InGa4As4Sb in Imm2
functional: DFT (PBEsol)
Debye characteristic temperature from elastic data: 289.2 K

TiNbN2 in Pmma
functional: DFT (PBEsol)
Debye characteristic temperature from elastic data: 765.1 K

ScAsO4 in Pbcn
functional: SevenNet-0 (machine-learned potential)
Debye characteristic temperature from elastic data: 410.1 K

titanium gallium phosphide Ti$_2$GaP in Cmcm
functional: DFT (PBEsol)
Debye characteristic temperature from elastic data: 457.5 K

molybdenum ruthenium silicide MoRu$_2$Si in P4/mmm
functional: DFT-LDA
Debye characteristic temperature from elastic data: 540.5 K

La-In-Sn compound La$_2$InSn in P4/mmm
functional: DFT (PBEsol)
Debye characteristic temperature from elastic data: 214.8 K

LaGaOSe$_2$ in Pbcm
functional: HSE06 hybrid DFT
Debye characteristic temperature from elastic data: 298.7 K

KAlGeO$_4$ in I-4
functional: DFT (PBEsol)
Debye characteristic temperature from elastic data: 351.1 K

CuAsO$_4$ in I-4
functional: DFT (PBEsol)
Debye characteristic temperature from elastic data: 353.4 K

tin nickel fluoride Sn$_2$NiF$_6$ in P-3
functional: rVV10
Debye characteristic temperature from elastic data: 280.1 K

In$_2$PAs in P2$_1$/m
functional: PET-OMAD-S (machine-learned potential)
Debye characteristic temperature from elastic data: 236.4 K

ZnSc2SSe3 in P1
functional: PET-OMat-S (machine-learned potential)
Debye characteristic temperature from elastic data: 176.5 K

SnPtS$_2$Te$_2$ in P2/m
functional: optB88-vdW
Debye characteristic temperature from elastic data: 191.1 K

wurtzite MgTe in P63mc
functional: PET-OMAD-S (machine-learned potential)
Debye characteristic temperature from elastic data: 181.0 K

monoclinic silver carbonate, under an applied pressure of 8 GPa
functional: r2SCAN meta-GGA
Debye characteristic temperature from elastic data: 289.8 K

silver cadmium aluminum selenide AgCd$_2$AlSe$_4$ in I-42m
functional: N12
Debye characteristic temperature from elastic data: 206.1 K